Computed values

Calculations on SnTiY (P4/nmm) with r2SCAN meta-GGA yield an interband ε_2 at 3 eV of 9.2 and an interband ε_2 at 5 eV of 7.4.

With r2SCAN meta-GGA, we obtain for Zr2Pd3Al (P63/mmc) an interband ε_2 at 3 eV of 12 and an interband ε_2 at 5 eV of 7.1.

Calculations on PrCoSi (P4/nmm) with r2SCAN meta-GGA yield an interband ε_2 at 0.5 eV of 26, an interband ε_2 at 0.75 eV of 35, an interband ε_2 at 1 eV of 32, an interband ε_2 at 1.25 eV of 28, an interband ε_2 at 1.5 eV of 20 and an interband ε_2 at 2 eV of 17.

Calculations on DyNiSb2 (P4/nmm) with r2SCAN meta-GGA yield an interband ε_2 at 0.5 eV of 98, an interband ε_2 at 0.75 eV of 54, an interband ε_2 at 1 eV of 30, an interband ε_2 at 1.25 eV of 23, an interband ε_2 at 1.5 eV of 14 and an interband ε_2 at 2 eV of 8.7.

Calculations on GaLaPtY (Amm2) with r2SCAN meta-GGA yield an interband ε_2 at 0.5 eV of 62, an interband ε_2 at 0.75 eV of 48, an interband ε_2 at 1 eV of 38, an interband ε_2 at 1.25 eV of 31, an interband ε_2 at 1.5 eV of 20 and an interband ε_2 at 2 eV of 15.

Calculations on CsOS2V2 (P4/mmm) with r2SCAN meta-GGA yield an interband ε_2 at 0.5 eV of 0.01, an interband ε_2 at 0.75 eV of 0.01, an interband ε_2 at 1 eV of 0.01, an interband ε_2 at 1.25 eV of 0.01, an interband ε_2 at 1.5 eV of 0.02 and an interband ε_2 at 2 eV of 0.80.

With r2SCAN meta-GGA, we obtain for Li3Pd4Sb (I4/mmm) an interband ε_2 at 0.5 eV of 40, an interband ε_2 at 0.75 eV of 41, an interband ε_2 at 1 eV of 27, an interband ε_2 at 1.25 eV of 18, an interband ε_2 at 1.5 eV of 17 and an interband ε_2 at 2 eV of 14.

With r2SCAN meta-GGA, we obtain for Ag2CaY (P4/mmm) an interband ε_2 at 3 eV of 4.9 and an interband ε_2 at 5 eV of 3.5.

With r²SCAN+rVV10, we obtain for Zr3Bi2Sb (Cmcm) an interband ε_2 at 3 eV of 16 and an interband ε_2 at 5 eV of 11.

With r2SCAN meta-GGA, we obtain for Rh9Si5Y4 (R-3m) an interband ε_2 at 3 eV of 9.6 and an interband ε_2 at 5 eV of 7.9.

With r2SCAN meta-GGA, we obtain for Fe3Co (Cmmm) an interband ε_2 at 3 eV of 15 and an interband ε_2 at 5 eV of 5.8.

Calculations on Pt3Sb (Cmmm) with r2SCAN meta-GGA yield an interband ε_2 at 3 eV of 19 and an interband ε_2 at 5 eV of 11.